DD-RSH-CAM predicts that Mg substituting for Hf in ordered Hf0.5Zr0.5O2 (space group P-1, No. 2) (ordered alloy) (remark: this charge state isn't settled) has a nearest-neighbour Mg–O distance, charge state +2 of 1.98 Å, a distance of the Mg atom from the lattice site, charge +2 of 0.38 Å, a nearest-neighbour Mg–O distance, charge state +1 of 2.01 Å, a distance of the Mg atom from the lattice site, charge +1 of 0.47 Å, a nearest-neighbour Mg–O distance, charge state 0 of 2.04 Å and a distance of the Mg atom from the lattice site, charge 0 of 0.26 Å.
DD-RSH-CAM gives Mg at an interstitial site in sinoite (disilicon dinitride oxide) (remark: the guest may have taken a host atom's site; this charge state isn't settled) a nearest-neighbour Mg–O distance, charge state -3 of 1.84 Å and a nearest-neighbour Mg–O distance, charge state -4 of 1.84 Å.
HSE06 hybrid DFT gives Mg substituting for Zr in zircon-type ZrSiO4 (remark: this charge state isn't settled) a nearest-neighbour Mg–O distance, charge state -2 of 2.14 Å and a distance of the Mg atom from the lattice site, charge -2 of 0.00 Å.
r2SCAN meta-GGA predicts that Mg at an interstitial site in wurtzite beryllium oxide (space group P6_3mc, No. 186) (remark: the guest may have taken a host atom's site) has a nearest-neighbour Mg–O distance, charge state 0 of 1.87 Å.
HSE06 hybrid DFT gives Mg substituting for Hf in t-hafnium oxide a nearest-neighbour Mg–O distance, charge state +2 of 2.02 Å, a distance of the Mg atom from the lattice site, charge +2 of 0.30 Å, a nearest-neighbour Mg–O distance, charge state 0 of 1.97 Å, a distance of the Mg atom from the lattice site, charge 0 of 0.31 Å, a nearest-neighbour Mg–O distance, charge state -2 of 2.06 Å and a distance of the Mg atom from the lattice site, charge -2 of 0.01 Å.
HSE06 hybrid DFT gives Mg substituting for Nb in rhombohedral lithium niobate (space group R3c, No. 161) (remark: this charge state isn't settled) a nearest-neighbour Mg–O distance, charge state +3 of 1.88 Å and a distance of the Mg atom from the lattice site, charge +3 of 0.69 Å.
HSE06 hybrid DFT predicts that Mg at an interstitial site in B-tantalum pentoxide (space group C2/c, No. 15) (remark: this charge state isn't settled) has a nearest-neighbour Mg–O distance, charge state +2 of 1.96 Å.
DD-RSH-CAM predicts that interstitial Mg in HfSiO4 (space group I41/amd) (remark: this charge state isn't settled) has a nearest-neighbour Mg–O distance, charge state -2 of 1.98 Å and a nearest-neighbour Mg–O distance, charge state -3 of 1.98 Å.
DD-RSH-CAM predicts that Mg substituting for Zr in monoclinic zirconia (space group P2_1/c, No. 14) (remark: this charge state isn't settled) has a nearest-neighbour Mg–O distance, charge state -2 of 2.05 Å and a distance of the Mg atom from the lattice site, charge -2 of 0.09 Å.
HSE06 hybrid DFT predicts that Mg on In's site in ZnInGaO4 (space group R3m) has a nearest-neighbour Mg–O distance, charge state +1 of 2.01 Å, a distance of the Mg atom from the lattice site, charge +1 of 0.24 Å, a nearest-neighbour Mg–O distance, charge state -1 of 2.16 Å and a distance of the Mg atom from the lattice site, charge -1 of 0.00 Å.